Computed values

a single gas-phase pair of neutral Kr and Pt atoms (b = 0 trajectory on the lowest electronic state found, as a function of relative translational energy) was studied in scalar-relativistic r2SCAN (remark: not checked against measurements), where its distance of closest approach r0 at E = 300 eV equals 0.944 Å, its distance of closest approach r0 at E = 1000 eV equals 0.701 Å and its distance of closest approach r0 at E = 3000 eV equals 0.514 Å.
a single gas-phase pair of neutral Co and Ba atoms (b = 0 trajectory on the lowest electronic state found, as a function of relative translational energy) was studied in scalar-relativistic CCSD(T) (remark: not checked against measurements), where its distance of closest approach r0 at E = 3 eV equals 1.734 Å, its distance of closest approach r0 at E = 10 eV equals 1.530 Å, its distance of closest approach r0 at E = 30 eV equals 1.323 Å, its distance of closest approach r0 at E = 100 eV equals 1.077 Å, its distance of closest approach r0 at E = 300 eV equals 0.862 Å and its distance of closest approach r0 at E = 1000 eV equals 0.630 Å.
Within scalar-relativistic MP2, a single gas-phase pair of neutral F and Y atoms (b = 0 trajectory on the lowest electronic state found, as a function of relative translational energy) (remark: not checked against measurements) is found to have a distance of closest approach r0 at E = 1 eV of 1.390 Å, a distance of closest approach r0 at E = 3 eV of 1.351 Å, a distance of closest approach r0 at E = 10 eV of 1.249 Å, a distance of closest approach r0 at E = 30 eV of 1.083 Å, a distance of closest approach r0 at E = 100 eV of 0.860 Å and a distance of closest approach r0 at E = 300 eV of 0.662 Å.
Within scalar-relativistic r2SCAN, an isolated pair of neutral F and S atoms (lowest electronic state found, head-on collision, by centre-of-mass energy) (remark: not checked against measurements) is found to have a distance of closest approach r0 at E = 1 eV of 1.226 Å, a distance of closest approach r0 at E = 3 eV of 1.179 Å, a distance of closest approach r0 at E = 10 eV of 1.076 Å, a distance of closest approach r0 at E = 30 eV of 0.933 Å, a distance of closest approach r0 at E = 100 eV of 0.746 Å and a distance of closest approach r0 at E = 300 eV of 0.554 Å.
Within scalar-relativistic PBE0, a single gas-phase pair of neutral F and K atoms (b = 0 trajectory on the lowest electronic state found, as a function of relative translational energy) (remark: not checked against measurements) is found to have a distance of closest approach r0 at E = 1 eV of 1.476 Å, a distance of closest approach r0 at E = 3 eV of 1.410 Å, a distance of closest approach r0 at E = 10 eV of 1.248 Å, a distance of closest approach r0 at E = 30 eV of 1.009 Å, a distance of closest approach r0 at E = 100 eV of 0.766 Å and a distance of closest approach r0 at E = 300 eV of 0.574 Å.
a single gas-phase pair of neutral B and Tl atoms (b = 0 trajectory on the lowest electronic state found, as a function of relative translational energy) was studied in scalar-relativistic CCSD(T) (remark: not checked against measurements), where its distance of closest approach r0 at E = 300 eV equals 0.650 Å, its distance of closest approach r0 at E = 1000 eV equals 0.4349 Å and its distance of closest approach r0 at E = 3000 eV equals 0.2838 Å.
Within scalar-relativistic Hartree-Fock, a single gas-phase pair of neutral Cs and La atoms (b = 0 trajectory on the lowest electronic state found, as a function of relative translational energy) (remark: not checked against measurements) is found to have a distance of closest approach r0 at E = 1000 eV of 0.757 Å and a distance of closest approach r0 at E = 3000 eV of 0.540 Å.
Within scalar-relativistic MP2, a single gas-phase pair of neutral Li and Be atoms (b = 0 trajectory on the lowest electronic state found, as a function of relative translational energy) (remark: not checked against measurements) is found to have a distance of closest approach r0 at E = 1000 eV of 0.105 Å.
Within scalar-relativistic ωB97M-V, a single gas-phase pair of neutral I and Pt atoms (b = 0 trajectory on the lowest electronic state found, as a function of relative translational energy) (remark: not checked against measurements; lacks spin-orbit coupling, which matters here) is found to have a distance of closest approach r0 at E = 1 eV of 1.950 Å, a distance of closest approach r0 at E = 3 eV of 1.877 Å, a distance of closest approach r0 at E = 10 eV of 1.726 Å, a distance of closest approach r0 at E = 30 eV of 1.527 Å and a distance of closest approach r0 at E = 100 eV of 1.270 Å.
Within scalar-relativistic MP2, an isolated pair of neutral Tc and Ag atoms (lowest electronic state found, head-on collision, by centre-of-mass energy) (remark: not checked against measurements; less sure, as one determinant describes the pair poorly) is found to have a distance of closest approach r0 at E = 10 eV of 1.693 Å, a distance of closest approach r0 at E = 30 eV of 1.434 Å and a distance of closest approach r0 at E = 3000 eV of 0.4949 Å.
a single gas-phase pair of neutral Sc and Xe atoms (b = 0 trajectory on the lowest electronic state found, as a function of relative translational energy) was studied in scalar-relativistic MP2 (remark: not checked against measurements), where its distance of closest approach r0 at E = 1000 eV equals 0.614 Å and its distance of closest approach r0 at E = 3000 eV equals 0.4251 Å.
a single gas-phase pair of neutral Na and Pd atoms (b = 0 trajectory on the lowest electronic state found, as a function of relative translational energy) was studied in scalar-relativistic CCSD(T) (remark: not checked against measurements), where its distance of closest approach r0 at E = 1 eV equals 1.871 Å, its distance of closest approach r0 at E = 3 eV equals 1.706 Å, its distance of closest approach r0 at E = 10 eV equals 1.462 Å, its distance of closest approach r0 at E = 30 eV equals 1.227 Å, its distance of closest approach r0 at E = 100 eV equals 0.961 Å and its distance of closest approach r0 at E = 1000 eV equals 0.4981 Å.